With r2SCAN molecular dynamics, we obtain for the recoil ejection of NH from the surface of β-Si3N4(0001) surface with 6.0 OH/nm² and 6.0 NH/nm² (one run with NH recoiling as a unit at an initial 11.47 eV along the outward normal, bound to the surface by 2 N–Si bonds, its N starting 1.35 Å below the uppermost atom, 1.50 nm² supercell at 0 K) a kinetic energy of the NH along the normal (at 59.51 fs) of 0.85 eV, a kinetic energy of the NH along the normal (at 74.95 fs) of 0.73 eV and a kinetic energy of the NH along the normal (at 91.82 fs) of 0.68 eV.